Computed values

Calculations on CrCuInAl (P4mm) with PET-OMat-S (machine-learned potential) (remark: not the ground state) yield a bulk modulus of 97 GPa.

Calculations on orthorhombic InS (Pnnm) (started as P21/c) with DFT-PBEsol yield a bulk modulus of 33 GPa.

Calculations on NbZr<sub>2</sub>Al<sub>3</sub>N<sub>6</sub> (P3m1) with DFT-r2SCAN yield a density of states within about 0.4 eV of the Fermi level of 0.180 states/eV per atom.

Calculations on Zr<sub>3</sub>Ta<sub>3</sub>C<sub>4</sub>Ge<sub>2</sub> (P3m1) with rev-vdW-DF2 yield a density of 7.976 g/cm³, a mean distance to the nearest neighbour of 2.174 Å, a lattice constant a of 3.400 Å, a lattice constant c of 21.00 Å and a mean distance from the Zr site to its first shell of neighbours of 2.148 Å.

Calculations on InAlPSb (R3m) with DFT-PBEsol yield a lattice constant a of 4.262 Å, a lattice constant c of 20.76 Å, a density of 4.494 g/cm³ and a mean distance to the nearest neighbour of 2.486 Å.

Calculations on CoIr<sub>3</sub>Sn<sub>4</sub> (R3) with DFT-PBEsol yield a volume of 17 Å³/atom.

Calculations on YLuO3 (P21/m) with DFT-PBEsol yield a lowest optical phonon at the zone centre (negative if imaginary) of 91.03 cm⁻¹, a mean electronic relative permittivity of 4.439 and a long-wavelength refractive index (mean over directions) of 2.107.

Calculations on Ge<sub>2</sub>Au<sub>2</sub>Te<sub>5</sub> (P3m1) (P3m1 order with 14% unlike pairs) with DFT-PBEsol yield a formation energy of -0.1 eV/atom.

With PBE+D3(BJ), we obtain for LuBiAl<sub>2</sub>O<sub>6</sub> (Fm-3m) (at 6 GPa) a volume of 10 Å³/atom.

Calculations on LaPt<sub>2</sub>GeSn (Pmm2) (-1.5% uniaxial strain along [001]) with PET-OMat-S (machine-learned potential) yield a volume of 22 Å³/atom.

With optB88-vdW, we obtain for PbSnSSe (R3m) a volume of 29 Å³/atom.

Calculations on AuNiPdSn (P3m1) with DFT-PBEsol yield a volume of 18 Å³/atom.

Calculations on YPd<sub>2</sub>Si<sub>2</sub> (I4/mmm) with vdW-DF-cx yield a volume of 17 Å³/atom.

Calculations on β-SrCN<sub>2</sub> with DFT-PBE yield a theoretical band gap of 3.2 eV.

With DFT-PBEsol, we obtain for ZrNbCN (P4/mmm) (+3.6% biaxial strain in the (001) plane) a volume of 12 Å³/atom.

Calculations on ordered Ge<sub>2.5</sub>Si<sub>1.5</sub>C (R3m) (-3% biaxial strain in the (0001) plane) with DFT-PBEsol (remark: doubtful) yield an energy relative to the unstrained cell of 16.48 meV/atom.